Computed values

Formula & Space group & Functional & Net moment [μB per atom] & lab value \\
\hline
Co$_{3}$Hf & No. 166 & LDA & 0.65 & Co3Hf (C15, Fd-3m): saturation moment per atom = 0.09 μB \\